Relaxed structures from a DFT study of O on As's site at the As core of the 30° Shockley partial in AlAs (F-43m)

They can include metastable forms and reference structures, such as a clean host or a free molecule. Learned potentials proposed many of the starting structures, and made any amorphous part.

The defect in the dipole's cell (Al288As287O, charge -3), relaxed in r2SCAN:
576
Lattice="21.4726 -19.6914 0.9582 20.3661 19.6914 -0.876 0 0 16.0645" pbc="T T T"
As 12.514 9.395 -0.391
Al 14.845 10.214 -0.263
Al 28.777 10.278 -0.301
As 17.196 6.112 -0.223
As 24.189 6.14 -0.177
Al 19.52 6.936 -0.183
Al 26.5 6.966 -0.228
As 19.51 9.398 -0.188
As 26.474 9.422 -0.224
Al 21.833 10.225 -0.177
As 14.875 12.682 -0.23
Al 24.165 13.514 -0.156
As 21.844 12.681 -0.133
Al 17.208 13.502 -0.149
As 17.269 15.964 -0.054
As 24.186 15.961 -0.067
Al 19.604 16.801 -0.023
Al 26.903 -2.864 0.213
Al 12.96 -2.844 0.222
Al 10.72 -6.167 0.444
As 10.7 -3.737 0.428
As 31.692 -3.599 0.367
Al 31.672 -6.089 0.468
As 8.409 -6.976 0.622
Al 6.123 -2.854 0.787
Al 34.049 -2.819 0.83
As 6.233 -0.423 0.982
Al 3.982 0.407 0.973
As 41.242 -0.427 1.088
Al 38.96 0.411 1.144
As 34.215 -0.373 1.235
As 4.269 2.861 1.228
Al 6.683 3.538 1.31
As 6.683 6.048 1.379
Al 34.543 3.761 1.487
As 34.582 6.211 1.528
Al 9.013 6.888 1.531
As 11.431 2.785 1.641
As 32.235 3.029 1.64
Al 11.347 10.246 1.595
As 9.384 -0.512 1.738
As 13.702 6.119 1.689
Al 29.954 7.028 1.662
As 29.939 9.47 1.684
Al 13.733 3.645 1.755
Al 27.719 3.692 1.827
As 20.701 6.128 1.832
As 27.662 6.153 1.773
Al 16.026 6.937 1.775
Al 23.018 6.95 1.83
As 16.021 9.404 1.758
As 22.995 9.406 1.827
Al 18.348 10.223 1.819
Al 25.311 10.235 1.794
As 25.309 12.684 1.836
As 30.081 -0.425 1.916
Al 11.649 0.311 1.877
As 18.437 2.853 1.858
As 25.416 2.862 1.887
Al 20.754 3.668 1.883
As 18.367 12.685 1.861
Al 20.693 13.51 1.884
As 16.238 -0.421 1.957
As 23.248 -0.423 2.026
Al 18.545 0.395 1.978
Al 25.552 0.404 1.996
As 20.738 15.969 1.977
Al 23.063 16.811 1.96
As 18.754 -16.816 2.217
Al 21.077 -15.99 2.183
Al 21.138 -6.15 2.241
As 14.124 -3.699 2.229
As 21.077 -3.693 2.164
Al 16.409 -2.867 2.158
Al 23.392 -2.879 2.169
As 21.145 -13.527 2.253
Al 16.528 -12.683 2.314
Al 23.476 -12.716 2.263
As 23.495 -10.252 2.281
As 16.531 -10.229 2.335
Al 25.83 -9.451 2.327
Al 18.846 -9.419 2.284
As 18.823 -6.963 2.259
As 25.816 -6.983 2.289
Al 14.176 -6.143 2.314
As 28.098 -3.692 2.262
Al 30.42 -2.83 2.302
Al 32.214 0.675 2.306
Al 11.892 -9.417 2.445
As 11.876 -6.977 2.443
Al 28.143 -6.155 2.358
Al 9.531 -2.858 2.412
As 30.5 -10.307 2.454
As 32.841 -6.957 2.506
Al 7.253 -6.166 2.652
Al 35.184 -6.166 2.726
As 7.255 -3.736 2.738
As 35.24 -3.7 2.82
Al 37.597 -2.888 2.923
As 2.816 -0.418 2.976
Al 0.541 0.414 3.039
As 37.815 -0.431 3.139
Al 7.52 0.311 3.054
Al 35.517 0.376 3.231
As 7.822 2.778 3.371
As 35.661 2.861 3.453
Al 10.193 3.555 3.597
As 10.184 6.058 3.573
Al 33.425 7.04 3.55
As 12.516 9.411 3.629
Al 31.141 3.841 3.679
As 31.1 6.276 3.67
Al 12.506 6.926 3.673
Al 28.78 10.268 3.712
As 14.95 2.853 3.796
As 28.886 2.869 3.825
As 17.214 6.133 3.797
As 24.187 6.136 3.837
Al 19.535 6.947 3.836
Al 26.498 6.969 3.786
As 19.518 9.407 3.829
As 26.472 9.421 3.791
Al 14.849 10.228 3.756
Al 21.839 10.23 3.841
As 14.874 12.698 3.79
As 21.934 2.855 3.903
Al 17.263 3.67 3.856
Al 24.243 3.678 3.886
As 21.848 12.687 3.883
Al 17.21 13.511 3.873
Al 24.166 13.518 3.858
As 24.199 15.971 3.943
As 12.81 -0.429 3.978
As 19.74 -0.417 4.007
As 26.688 -0.42 4.035
Al 15.093 0.389 3.969
Al 22.05 0.397 4.009
Al 28.991 0.389 3.96
As 17.266 15.973 3.975
Al 19.605 16.807 4.003
As 22.227 -16.813 4.181
Al 17.601 -15.994 4.24
Al 24.574 -15.997 4.189
As 17.583 -3.685 4.179
As 24.577 -3.702 4.199
Al 12.947 -2.872 4.227
Al 19.887 -2.871 4.153
Al 26.897 -2.87 4.236
As 17.67 -13.528 4.306
As 24.637 -13.532 4.269
Al 26.991 -12.762 4.327
Al 19.99 -12.709 4.27
As 27.008 -10.279 4.341
As 20.006 -10.247 4.289
Al 15.366 -9.404 4.348
Al 22.328 -9.434 4.286
As 15.337 -6.954 4.325
As 22.311 -6.973 4.256
Al 24.636 -6.162 4.282
Al 17.646 -6.139 4.26
Al 29.339 -9.445 4.438
As 29.348 -6.96 4.388
As 10.671 -3.715 4.427
As 31.707 -3.591 4.379
As 13.049 -10.202 4.452
Al 10.714 -6.146 4.456
Al 31.677 -6.086 4.48
As 8.409 -6.986 4.631
Al 6.147 -2.864 4.779
Al 34.086 -2.85 4.834
Al 32.28 0.676 4.896
As 6.217 -0.416 5.004
Al 3.969 0.421 4.998
As 41.234 -0.42 5.132
Al 38.936 0.409 5.187
As 4.248 2.879 5.242
As 34.416 -0.439 5.273
Al 6.627 3.645 5.334
As 6.666 6.123 5.402
Al 34.565 3.77 5.483
As 34.589 6.221 5.534
Al 9.012 6.916 5.549
Al 11.349 10.26 5.614
As 11.433 2.812 5.664
As 32.276 3.009 5.659
As 13.707 6.132 5.707
Al 29.949 7.044 5.697
As 29.936 9.485 5.713
Al 13.743 3.661 5.774
Al 27.709 3.698 5.817
As 27.658 6.16 5.788
Al 16.033 6.948 5.791
Al 23.025 6.954 5.847
As 16.027 9.413 5.774
As 23 9.411 5.845
Al 18.355 10.229 5.835
Al 25.315 10.238 5.81
As 9.44 -0.533 5.865
As 18.454 2.86 5.884
As 25.407 2.863 5.899
Al 20.767 3.674 5.905
As 20.709 6.133 5.852
As 18.377 12.689 5.877
As 25.312 12.688 5.851
Al 20.703 13.516 5.902
As 16.273 -0.41 6.016
As 23.219 -0.426 6.036
As 30.271 -0.36 5.959
Al 11.628 0.357 5.992
Al 18.575 0.402 6.011
Al 25.516 0.404 6.018
As 20.759 15.974 5.993
Al 23.088 16.814 5.979
As 18.748 -16.816 6.234
Al 21.074 -15.992 6.199
As 21.071 -3.694 6.173
Al 16.405 -2.864 6.178
Al 23.385 -2.881 6.184
As 21.147 -13.528 6.27
Al 16.535 -12.68 6.326
Al 23.478 -12.714 6.28
As 16.532 -10.227 6.344
As 23.5 -10.249 6.297
Al 18.847 -9.418 6.299
Al 25.834 -9.444 6.337
As 18.82 -6.962 6.268
As 25.827 -6.975 6.302
Al 21.136 -6.151 6.254
Al 14.165 -6.132 6.336
As 14.108 -3.684 6.254
As 28.123 -3.671 6.274
Al 30.451 -2.794 6.314
Al 28.155 -6.14 6.371
As 30.501 -10.287 6.472
Al 11.881 -9.381 6.475
As 11.852 -6.93 6.484
As 32.841 -6.947 6.525
Al 9.545 -2.838 6.463
Al 7.255 -6.165 6.658
As 7.269 -3.734 6.742
Al 35.184 -6.158 6.754
As 35.232 -3.694 6.862
Al 37.587 -2.876 6.952
As 2.867 -0.415 7.027
Al 7.55 0.38 6.992
Al 0.582 0.413 7.069
As 37.775 -0.416 7.195
Al 35.473 0.44 7.314
As 7.806 2.836 7.356
As 35.664 2.903 7.478
Al 10.185 3.586 7.607
As 10.182 6.081 7.59
Al 33.423 7.029 7.56
As 12.518 9.418 7.646
Al 31.117 3.776 7.671
As 31.109 6.227 7.677
Al 12.509 6.935 7.693
Al 28.779 10.29 7.734
As 14.951 2.86 7.815
As 28.85 2.892 7.83
As 17.216 6.138 7.814
Al 26.501 6.971 7.806
As 19.523 9.414 7.847
As 26.477 9.428 7.809
Al 14.853 10.229 7.773
As 14.883 12.695 7.805
Al 29.019 0.439 7.91
As 21.944 2.858 7.926
Al 17.267 3.675 7.875
Al 24.252 3.683 7.907
As 24.191 6.142 7.856
Al 19.538 6.953 7.854
Al 21.845 10.237 7.858
As 21.859 12.696 7.902
Al 17.219 13.512 7.888
Al 24.181 13.528 7.878
As 12.814 -0.423 8.038
As 19.761 -0.418 8.034
As 26.717 -0.412 8.02
Al 15.102 0.402 8.022
Al 22.062 0.399 8.034
As 17.284 15.972 7.983
As 24.229 15.983 7.966
Al 19.624 16.807 8.018
As 22.226 -16.812 8.198
Al 24.565 -15.995 8.211
As 17.589 -3.691 8.188
As 24.583 -3.7 8.211
Al 19.893 -2.873 8.168
Al 26.904 -2.864 8.244
Al 17.614 -15.986 8.264
As 17.675 -13.522 8.322
As 24.635 -13.529 8.291
Al 19.996 -12.708 8.288
As 20.01 -10.246 8.303
Al 22.334 -9.433 8.304
As 15.339 -6.964 8.332
As 22.314 -6.971 8.27
Al 24.64 -6.163 8.297
Al 17.648 -6.145 8.273
Al 12.946 -2.866 8.269
Al 26.977 -12.726 8.356
As 27.002 -10.254 8.363
Al 15.365 -9.413 8.359
As 29.346 -6.954 8.407
As 31.694 -3.596 8.4
As 13.046 -10.209 8.462
Al 29.338 -9.436 8.458
Al 10.697 -6.086 8.516
Al 31.675 -6.085 8.501
As 10.643 -3.631 8.527
As 8.406 -6.961 8.653
Al 6.191 -2.872 8.796
Al 34.05 -2.817 8.863
As 6.382 -0.422 9.011
Al 4.086 0.405 9.04
As 41.281 -0.423 9.154
Al 38.987 0.41 9.192
As 34.212 -0.371 9.266
As 4.256 2.873 9.254
Al 6.611 3.671 9.338
As 6.663 6.141 9.417
Al 34.544 3.762 9.514
As 34.583 6.213 9.548
Al 9.009 6.924 9.569
Al 11.35 10.257 9.634
As 11.409 2.812 9.674
As 32.235 3.03 9.67
As 13.701 6.126 9.725
Al 29.954 7.038 9.697
As 29.938 9.483 9.722
Al 13.73 3.652 9.789
As 27.664 6.159 9.807
Al 16.028 6.944 9.809
As 16.026 9.411 9.793
Al 25.321 10.25 9.828
As 30.077 -0.425 9.946
As 18.451 2.86 9.904
As 25.418 2.864 9.92
Al 20.765 3.676 9.922
Al 27.72 3.696 9.859
As 20.709 6.136 9.869
Al 23.025 6.96 9.865
As 23.004 9.418 9.862
Al 18.354 10.23 9.853
As 18.379 12.693 9.896
As 25.326 12.703 9.874
Al 20.709 13.52 9.921
As 16.3 -0.421 10.039
Al 18.591 0.401 10.029
Al 25.552 0.405 10.025
As 20.77 15.98 10.012
Al 23.106 16.822 10.001
As 23.248 -0.423 10.051
Al 11.675 0.369 10.059
Al 21.088 -15.995 10.225
As 21.078 -3.693 10.188
Al 16.423 -2.874 10.192
Al 23.393 -2.88 10.198
As 18.764 -16.815 10.253
As 21.152 -13.531 10.291
Al 16.53 -12.683 10.342
Al 23.483 -12.72 10.307
As 23.499 -10.255 10.319
Al 18.848 -9.42 10.312
As 18.824 -6.964 10.281
As 25.818 -6.986 10.326
Al 14.179 -6.153 10.348
Al 21.139 -6.151 10.269
As 14.136 -3.713 10.258
As 28.097 -3.692 10.294
Al 30.419 -2.83 10.334
Al 32.209 0.676 10.335
As 16.532 -10.23 10.358
Al 25.833 -9.454 10.371
Al 28.143 -6.154 10.392
As 30.5 -10.281 10.49
Al 11.884 -9.387 10.485
As 11.86 -6.934 10.502
As 32.843 -6.949 10.542
Al 7.272 -6.142 10.688
Al 9.597 -2.828 10.656
Al 35.187 -6.161 10.761
As 7.297 -3.704 10.785
As 35.243 -3.697 10.853
Al 37.6 -2.887 10.956
As 2.945 -0.411 11.064
Al 0.631 0.406 11.096
Al 7.479 0.378 11.117
As 9.722 -0.455 11.227
As 37.811 -0.43 11.168
Al 35.514 0.377 11.26
As 7.768 2.84 11.346
As 35.663 2.862 11.481
Al 10.143 3.564 11.628
As 10.171 6.065 11.602
Al 33.427 7.03 11.572
Al 31.141 3.84 11.71
As 31.101 6.274 11.7
Al 12.495 6.912 11.713
As 12.513 9.401 11.665
As 14.937 2.832 11.828
As 17.208 6.128 11.831
Al 26.502 6.977 11.82
As 26.478 9.433 11.826
Al 14.844 10.221 11.791
Al 28.784 10.283 11.753
As 14.873 12.693 11.823
As 21.943 2.858 11.939
As 28.886 2.868 11.856
Al 17.251 3.667 11.893
Al 24.249 3.683 11.921
As 24.193 6.143 11.871
Al 19.531 6.948 11.871
As 19.52 9.408 11.863
Al 21.843 10.236 11.875
As 21.862 12.694 11.919
Al 17.209 13.508 11.905
Al 24.184 13.532 11.898
Al 22.072 0.399 12.046
Al 28.988 0.388 11.99
As 17.268 15.97 12.004
As 24.233 15.983 11.987
Al 19.608 16.804 12.029
As 12.902 -0.456 12.074
As 19.771 -0.418 12.053
As 26.686 -0.421 12.066
Al 15.16 0.38 12.062
As 22.247 -16.817 12.224
Al 24.595 -16.015 12.247
As 17.6 -3.694 12.207
As 24.576 -3.703 12.231
Al 19.901 -2.873 12.184
Al 17.605 -15.994 12.273
As 17.671 -13.528 12.336
As 24.646 -13.545 12.315
Al 19.991 -12.71 12.302
As 20.006 -10.247 12.319
Al 22.329 -9.434 12.32
As 22.31 -6.973 12.287
Al 24.636 -6.164 12.317
Al 17.656 -6.147 12.288
Al 13.004 -2.887 12.276
Al 26.895 -2.87 12.268
Al 26.995 -12.768 12.406
As 27.009 -10.283 12.395
Al 15.372 -9.413 12.376
As 15.349 -6.966 12.351
As 29.346 -6.957 12.425
As 31.704 -3.59 12.411
As 13.057 -10.216 12.467
Al 29.337 -9.442 12.481
Al 31.676 -6.084 12.515
Al 10.729 -6.151 12.566
As 10.722 -3.712 12.615
As 8.416 -6.964 12.677
Al 6.18 -2.817 12.818
Al 34.083 -2.85 12.865
Al 32.274 0.675 12.924
As 41.235 -0.422 13.142
Al 4.165 0.376 13.12
As 6.473 -0.416 13.208
Al 38.937 0.411 13.207
As 34.409 -0.439 13.3
As 4.285 2.85 13.296
Al 6.676 3.549 13.423
Al 34.565 3.765 13.51
As 6.686 6.054 13.469
Al 10.976 0.025 13.623
As 34.59 6.214 13.559
Al 9.011 6.902 13.592
Al 11.345 10.251 13.647
As 11.273 2.593 13.654
As 32.275 3.007 13.689
As 13.653 6.024 13.734
Al 29.949 7.036 13.728
As 29.939 9.476 13.744
Al 13.632 3.51 13.793
Al 27.711 3.696 13.849
As 27.659 6.157 13.82
Al 15.986 6.891 13.821
As 16.004 9.37 13.805
Al 25.327 10.259 13.845
As 18.454 2.858 13.915
As 25.41 2.863 13.932
Al 20.767 3.677 13.937
As 20.711 6.136 13.883
Al 23.028 6.962 13.879
As 23.009 9.422 13.877
Al 18.334 10.204 13.867
As 18.364 12.67 13.907
As 25.342 12.718 13.89
Al 20.692 13.503 13.932
As 30.268 -0.361 13.99
As 20.745 15.962 14.021
Al 23.073 16.804 14.007
As 16.328 -0.428 14.077
As 23.228 -0.426 14.076
Al 18.608 0.402 14.057
Al 25.522 0.404 14.054
Al 21.081 -15.995 14.235
As 21.075 -3.695 14.208
Al 16.433 -2.881 14.213
Al 23.388 -2.881 14.218
As 18.751 -16.815 14.267
As 21.147 -13.53 14.303
Al 23.479 -12.719 14.318
As 23.498 -10.252 14.332
Al 18.848 -9.419 14.33
As 18.823 -6.964 14.302
As 25.824 -6.977 14.341
Al 21.137 -6.152 14.287
As 14.149 -3.711 14.298
As 28.121 -3.672 14.308
Al 30.449 -2.795 14.347
Al 16.534 -12.682 14.357
As 16.534 -10.229 14.376
Al 25.834 -9.448 14.383
Al 14.194 -6.152 14.371
Al 28.152 -6.141 14.408
As 30.498 -10.298 14.509
Al 11.9 -9.438 14.502
As 11.901 -7.006 14.518
O 9.564 -0.838 14.523
As 32.837 -6.954 14.557
Al 9.578 -2.682 14.588
Al 7.291 -6.11 14.707
Al 35.18 -6.163 14.785
As 7.306 -3.653 14.804
As 35.227 -3.698 14.892
Al 37.581 -2.879 14.978
As 2.834 -0.428 15.02
Al 0.562 0.416 15.075
As 37.762 -0.417 15.21
Al 35.465 0.441 15.339
Al 8.116 0.015 15.418
As 7.907 2.603 15.414
As 35.659 2.903 15.51
Al 10.189 3.538 15.638
As 10.189 6.041 15.614
Al 33.43 7.005 15.593
Al 31.118 3.769 15.703
As 31.11 6.218 15.707
Al 12.505 6.906 15.716
As 14.909 2.813 15.832
As 12.672 -0.457 15.852
Al 29.021 0.437 15.944
As 28.85 2.889 15.863
Al 17.23 3.646 15.894
Al 24.252 3.682 15.938
Al 14.979 0.344 15.981
As 21.944 2.857 15.956
As 19.773 -0.421 16.08
As 26.72 -0.412 16.056
Al 22.069 0.399 16.074
As 22.234 -16.813 16.233
As 17.6 -3.695 16.234
As 24.582 -3.697 16.246
Al 19.9 -2.876 16.206
Al 17.608 -15.985 16.293
Al 24.584 -16.008 16.25
As 24.639 -13.54 16.323
Al 19.99 -12.706 16.318
As 20.005 -10.243 16.337
Al 22.329 -9.431 16.334
As 22.312 -6.969 16.304
Al 24.637 -6.159 16.33
Al 17.657 -6.147 16.311
As 17.67 -13.521 16.355
Al 26.992 -12.764 16.403
As 27.006 -10.282 16.402
Al 15.37 -9.42 16.396
As 15.352 -6.971 16.376
As 29.344 -6.962 16.44
As 13.06 -10.241 16.495
Al 29.336 -9.447 16.493
